DFT results

compound, symmetry, system, functional, remark, result
α-quartz SiO2, P3221, "Ir on Si's site, net spin 2 μB at charge -1 and 1 μB at charge -2", DFT (r2SCAN), this method missed its lab check, transition level above valence band (-1/-2) 5.64 eV; transition level below conduction band (-1/-2) 0.97 eV
indium gallium zinc oxide, P2/m, "antisite Zn on the In sublattice (Zn_In), ordered-cation cell, In site, coordination number 6 (O), d_avg = 2.19 Å, M = 1 μB (q = 0), M = 0 μB (q = -1), metastable at q = -1", HISS, this method missed its lab check, transition level above valence band (0/-1) 0.97 eV; transition level below conduction band (0/-1) 3.07 eV
C, Fd-3m, "N on C's site next to interstitial H, in its lowest form at each charge", DD-r²SCAN, -, transition level above valence band (+1/0) 0.99 eV; pressure coefficient of the transition level's height above the valence band (+1/0) 1 meV/GPa; pressure coefficient of the transition level's depth below the conduction band (+1/0) 5 meV/GPa
alpha-aluminum(III) oxide, -, Nb atom occupying an Al lattice site (Nb_Al), r²SCAN with HSE06 band edges, less sure for a partly filled d or f shell; the host's gap may be too narrow, transition level above valence band (+2/+1) 3.77 eV; transition level below conduction band (+2/+1) 4.34 eV; transition level above valence band (+1/0) 4.86 eV; transition level below conduction band (+1/0) 3.25 eV; transition level above valence band (0/-1) 6.27 eV; transition level below conduction band (0/-1) 1.84 eV
O replacing B next to a vacant N site in a free-standing h-BN monolayer, -, -, hybrid DFT (HSE06), the same atoms are lower as another defect; a charge is only barely stable; such values missed their lab check, transition level above valence band (+1/0) 0.08 eV; transition level relative to the vacuum level (+1/0) -6.48 eV
elemental silicon-I, -, "Tc interstitial (Tc_i), ground-state configuration in each charge state", DD-r²SCAN, -, transition level above valence band (0/-1) 0.86 eV; pressure coefficient of the transition level's height above the valence band (0/-1) -7 meV/GPa; pressure coefficient of the transition level's depth below the conduction band (0/-1) -10 meV/GPa
3R-MoS2, R3m, In on Mo's site, hybrid DFT (HSE06), a charge may not be stable; not checked against measurements, transition level above valence band (-2/-3) 1.26 eV; transition level below conduction band (-2/-3) 0.08 eV
W vacancy in free-standing monolayer 2H-WSe2 under 4% biaxial tensile strain, -, -, rev-vdW-DF2, such values missed their lab check, transition level above valence band (-1/-2) 1.59 eV; transition level below conduction band (-1/-2) -0.50 eV; transition level relative to the vacuum level (-1/-2) -3.83 eV